| Compound | Space group | Case | Functional | Remark | Result |
|---|---|---|---|---|---|
| RuPdGaAl | F4̄3m | Zn(Ga) center, 1 in 8 | OFR2 | - | density of states within about 0.4 eV of the Fermi energy 0.322 states/eV per atom |
| ScZr₂Fe(110) | Pnma | 7.7 Å film | HSE03 | - | electron work function 3.1 eV |
| ordered Hf₁.₅Zr₀.₅CSn | P3m1 | - | PET-MAD-S 1.6 (machine-learned potential) | - | second-order elastic constant C44 95.81 GPa; VRH Poisson's ratio 0.205; polycrystalline longitudinal sound velocity 4.703 km/s; aggregate shear-wave velocity V_S 2.865 km/s; elastic-constant Debye temperature T_D 362.6 K |
| ordered Mg₀.₅Cd₀.₂₅Zn₀.₂₅O(010) | Cm | 8.3 Å film | DFT (PBEsol) | - | surface energy 1.1 J m-2 |
| Ti₃In(100) | I4/mmm | 4.0 Å film | r2SCAN meta-GGA | - | surface energy 1.7 J m-2 |
| ordered In₀.₈Al₀.₂P₀.₂Sb₀.₈(100) | Imm2 | 6.7 Å film | r²SCAN+SOC | - | E_vac − E_VBM 5.0 eV |
| Hf₅Te₈ | C2/m | Vac(Hf)⁰ center (site 3 of 3), 26-atom cell, Hf-rich | SevenNet-l3i5 (machine-learned potential) | - | E_f 1.6 eV |
| Ag₂GaBS₄ | C2 | - | HSE06 hybrid DFT | - | a-axis length 7.937 Å; b 9.567 Å; c-axis lattice parameter 5.612 Å; D_calc 4.679 g/cm^3; mean nearest-neighbour distance 2.137 Å; average distance between Ga and its 4 nearest neighbours 2.296 Å |
| PtPd₂In | P4/mmm | - | LDA (VWN) | - | density of states within about 0.4 eV of the Fermi energy 0.786 states/eV per atom |
| TaMnTe₂ | - | free-standing 2D crystal | DFT (PBEsol) | - | density of states within about 0.4 eV of the Fermi energy 0.690 states/eV per atom; spin polarisation near the Fermi level 13.36 %; largest on-site spin moment 0.528 μB |
| HCuTlSeO₅ | P2₁/m | Pb(Tl) center, 1 in 4 | r²SCAN+rVV10 | not the ground state | M_tot per cell 3 μB; largest on-site spin moment 0.633 μB |
| CoAlCl6 | - | sheet | DFT-LDA | - | conduction band minimum below the vacuum level 5.6 eV |